Task: estimate the DFT-PBE result for a nanosheet of Cu2WS2Se2 (under an in-plane biaxial strain of +1.6%) (remark: doubtful).
Answer: ionisation energy 5.58 eV

Q: What does HSE06@PBE give for a nanosheet of indium monosulfide?
A: The ionisation energy is 6.92 eV.

Task: estimate the DFT-PBEsol result for a nanosheet of Al6TeSe3S2 (in the Ga6TeSe3S2 lattice) (remark: doubtful).
Answer: ionisation energy 5.90 eV

Q: What does DFT (r2SCAN) give for a nanosheet of antimony telluride (under an in-plane biaxial strain of +0.5%)?
A: The ionisation energy is 5.03 eV.

Task: estimate the hybrid DFT (HSE06) result for a nanosheet of WMoSe4 (under an in-plane biaxial strain of +1%).
Answer: ionisation energy 5.68 eV

Q: What does RPBE give for a nanosheet of boron nitride?
A: The ionisation energy is 5.83 eV.

Task: estimate the DFT-PBEsol result for a nanosheet of ScSbSeTe2 (remark: doubtful).
Answer: ionisation energy 4.28 eV

Task: estimate the HSE06@PBE result for a nanosheet of SnPtSe4 (under an in-plane biaxial strain of +0.5%).
Answer: ionisation energy 5.97 eV

Q: What does DFT (LDA) give for a nanosheet of Pb4SSeTe2 (remark: doubtful)?
A: The ionisation energy is 4.81 eV.

Task: estimate the SCAN result for a nanosheet of aluminum nitride.
Answer: ionisation energy 5.57 eV

Task: estimate the DFT-PBEsol result for a sheet of InSbTe2Se (remark: doubtful).
Answer: ionisation energy 5.35 eV

Task: estimate the DFT-PBEsol result for a nanosheet of WSeTe.
Answer: ionisation energy 4.85 eV